Computed values

We ran r²SCAN on N on O's site next to Si on Zr's site in monoclinic ZrO2 [P21/c] (charge -1, on the O site with 4 Zr at 2.15 to 2.27 Å) (remark: such values missed their lab check, which had only other elements) and found that its Zr 3d E_B(defective) − E_B(pristine) in the initial-state picture for an atom 4.3 Å from the defect centre is -0.35 eV.